| formula | method | remark | n-type Schottky barrier height [eV] | p-type Schottky barrier height [eV] |
|---|---|---|---|---|
| YCo3 on ZnO(0001) | r²SCAN with HSE06 band edges | this method failed its lab check | -0.83 | 3.33 |
| Hf2Ga on Ge(111) | r²SCAN with HSE06 band edges | this method failed its lab check | 0.45 | 0.20 |